Hf<sub>0.5</sub>Zr<sub>0.5</sub>O<sub>2</sub>:(Y,F) in the polar Pca2₁ phase, 3.12% cation-site Y and 1.56% anion-site F, fully relaxed, single Zr<sub>16</sub>Hf<sub>15</sub>YO<sub>63</sub>F SQS by LDA (remark: not checked against measurements) => orientationally averaged ε<sub>∞</sub> 5.27
dissociation of adsorbed SiF<sub>4</sub> into adsorbed SiF<sub>3</sub> and adsorbed F on the Si-terminated (011) surface of IrSi (b < a < c setting) precovered with 5.1 Cl per nm², lateral cell area: 1.57 nm² by r²SCAN+rVV10//rev-vdW-DF2 (remark: the same calculation in rev-vdW-DF2 missed its lab check on clean surfaces' barriers; the layer rearranges into a higher form than its reference, and a lower one may exist) => E<sub>TS</sub> − E<sub>IS</sub>, with the adsorbed reactant as initial state 1.32 eV, reverse barrier referenced to the products adsorbed separately 1.35 eV, transition-state energy relative to the gas-phase reactant 1.02 eV, E<sub>TS</sub>(covered) − E<sub>TS</sub>(clean), both relative to the gas phase 0.83 eV
hydroxylated (-111) facet of m-ZrO<sub>2</sub> bearing 2.3 terminal and 2.3 bridging OH groups plus 2.3 adsorbed H<sub>2</sub>O per nm², surface Zr atom (bonded to 6 O and H; 2.0 Å below the adsorbate-free surface's top heavy atom) beside the adsorbed product of the step O-H* + SiH3(NiPr2) → O-SiH3* + HNiPr2, surface coverage 0.75 nm⁻² by PBEsol ΔSCF on r²SCAN+rVV10 geometries (remark: its lab check passed, but had no case like this; its calibration, in a metal, may not carry over; the product may have lower forms; less sure for a transition metal in a compound) => E<sub>B</sub>(Zr 3d5/2) (adsorbate-free surface E<sub>vac</sub> = 0, calibrated to one experimental line) 186.05 eV
4H-carborundum, Gd<sub>C</sub> defect, 4H structure, Gd displaced from the quasi-cubic C site on relaxation, defect charge +2, 1 unpaired spin, no electron-phonon scattering, defect density 1e20 cm^-3, 300 K, BTE-RTA by r²SCAN + T-matrix and Boltzmann transport (remark: this method missed its lab check on dopants that give free carriers; the defect's scattering is probably a little low; leaves out scattering by the defect's spin or reorientation; may not be converged in the phonon mesh) => frequency below which phonons carry 50% of the heat 2.6 THz, phonon mean free path ℓ at which the normalised accumulated κ is 50% 340 nm
clean Al(111) surface, C atom (in CO; bonded to O, and to 3 Al of the surface) of the adsorbed product of the step Co(C5H5)(CO)* → Co(C5H5)* + CO* (earlier: CoCp(CO)2 dissociates at its bond to CO), surface coverage 0.91 nm⁻² by PBEsol ΔSCF on r²SCAN+rVV10 geometries (remark: not checked against measurements; the product may have lower forms) => C 1s CLS (ref. C bonded to O and Co in gaseous Co(C5H5)(CO)2, work function of the adsorbate-free surface added) -4.06 eV
amorphous multicomponent oxide with In, Ga and Zn cations in a mole ratio of 3:1:2, O atom (bonded to 2 In and 2 Zn; 2.79 Å from the defect) at interstitial H (charge -1; as H on metal; nearest metals Zn at 1.6 Å, Zn at 1.8 Å, Zn at 3.0 Å, Zn at 3.6 Å and Ga at 3.7 Å) by LAK on r²SCAN geometries (remark: such values missed their lab check; a learned potential made the glass; usually not the lowest form at this charge; includes a lasting rearrangement of the glass; the sign means little, as η is near 1) => electric quadrupole coupling constant C_Q of the O-17 nucleus -1.31 MHz
palladium (No. 225), P<sub>i</sub> defect, p(PH<sub>3</sub>) = p(H<sub>2</sub>) = 1 bar, assuming no compound formation by r²SCAN (remark: not checked against measurements; run without spin, though r2SCAN would give the crystal moments; beyond the dilute limit, so only a formal value) => log₁₀ c<sub>eq</sub> (dissolved P atoms per host atom, T = 100 °C) 18.3, log₁₀ c<sub>eq</sub> (dissolved P atoms per host atom, T = 400 °C) 10.4, log₁₀ c<sub>eq</sub> (dissolved P atoms per host atom, T = 800 °C) 6.8
clean Ru(0001) surface, band of the Ru-N stretch of NH2 bonded to N and Ru (mixed with the skeletal bend at NH bonded to N and two Ru; one mode per cell) at the reacting site after the step N2H4 → NHNH2* + H* (N2H4 dissociates at a bond to H), A<sub>cell</sub> = 1.0 nm² by r²SCAN+rVV10 (remark: not checked against measurements; the product may have lower forms) => IR intensity per cell with the field normal to the surface 0.1 km/mol